Calculations on a surface Ag atom (bonded to 9 Ag, and to Al of the adsorbate; level with the adsorbate-free surface's top heavy atom; one of 3 alike) beside the adsorbed product of the step AlMe3 → AlMe2* + Me* on bare Ag(111) (coverage 0.87 per nm²) with PBEsol ΔSCF on r²SCAN+rVV10 geometries (remark: its lab check passed, but had no case like this; the product may have lower forms) yield a core-level Ag 3d5/2 binding energy (from the Fermi level, calibrated to one measured line) of 368.36 eV and a core-level Ag 3d5/2 binding-energy shift (relative to the substrate's own line) of 0.04 eV.